First-principles data

Q: What does r²SCAN+SOC give for ScH2I3 [P63/mmc]?
A: The SOC-induced valence-band spin splitting is 0.00 meV, the linear-in-k valence-band spin-splitting parameter is 0.00 eV Å, the conduction-band spin splitting is 0.00 meV and the conduction-band spin-splitting coefficient α is 0.00 eV Å.

Q: What does r²SCAN+SOC give for Sr3CaPo4 [Cmmm]?
A: The SOC-induced valence-band spin splitting is 0.00 meV, the linear-in-k valence-band spin-splitting parameter is 0.00 eV Å, the conduction-band spin splitting is 0.00 meV and the conduction-band spin-splitting coefficient α is 0.00 eV Å.

Task: estimate the r²SCAN+SOC result for C₁₄H₁₂CdN₈S₂ [P-1, No. 2].
Answer: SOC-induced valence-band spin splitting 0.00 meV, linear-in-k valence-band spin-splitting parameter 0.00 eV Å, conduction-band spin splitting 0.00 meV and conduction-band spin-splitting coefficient α 0.00 eV Å

Q: What does r²SCAN+SOC give for TlLiKF₅ [C2/c, No. 15]?
A: The SOC-induced valence-band spin splitting is 0.00 meV, the linear-in-k valence-band spin-splitting parameter is 0.00 eV Å, the conduction-band spin splitting is 0.00 meV and the conduction-band spin-splitting coefficient α is 0.00 eV Å.

Task: estimate the r²SCAN+SOC result for Lu₃PO₃ [C2/m, No. 12].
Answer: SOC-induced valence-band spin splitting 0.00 meV, linear-in-k valence-band spin-splitting parameter 0.00 eV Å, conduction-band spin splitting 0.00 meV and conduction-band spin-splitting coefficient α 0.00 eV Å

Q: What does r²SCAN+SOC give for SnRbCsCl₆ [P312, No. 149]?
A: The SOC-induced valence-band spin splitting is 25 meV and the conduction-band spin splitting is 0.00 meV.

Task: estimate the r²SCAN+SOC result for Tl₂KCs₃Br₆ [C2/m, No. 12].
Answer: SOC-induced valence-band spin splitting 0.00 meV, linear-in-k valence-band spin-splitting parameter 0.00 eV Å, conduction-band spin splitting 0.00 meV and conduction-band spin-splitting coefficient α 0.00 eV Å

Q: What does r²SCAN+SOC give for Ga₂Mg₃Cl₈ [C2/m, No. 12]?
A: The SOC-induced valence-band spin splitting is 0.00 meV, the linear-in-k valence-band spin-splitting parameter is 0.00 eV Å, the conduction-band spin splitting is 0.00 meV and the conduction-band spin-splitting coefficient α is 0.00 eV Å.